Task: estimate the r²SCAN on HSE06 geometries result for Ge on Al's site next to Ge on Al's site in wurtzite AlN (P63mc) (charge -1, spin 1/2, about Cs symmetry, nucleus: Al with 4 N at 1.85 to 1.89 Å, 5.0 Å from the atom with the most spin) (remark: this charge is never the stable one).
Answer: aluminum-27 nuclear quadrupole coupling eQV_zz/h 1.42 MHz and atomic spin population (Voronoi partitioning) 0.003 electrons

Q: What does HSE06 ΔSCF give for a Zn atom (bonded to 4 O at 1.89 to 2.02 Å; 2.6 Å from the defect's centre; 5.6 Å into the amorphous InGa3Zn2O8 from the interface) at an O vacancy (charge +2; 6.5 Å into the amorphous InGa3Zn2O8 from the interface) in a stack of amorphous Al2O3 on an amorphous InGa3Zn2O8 substrate (remark: atoms' shifts narrowly missed their lab check; one small model of the interface; includes a wider rearrangement of the stack; atoms move off their sites)?
A: The Zn 2p core-level shift relative to the same atom in the defect-free structure is 0.83 eV.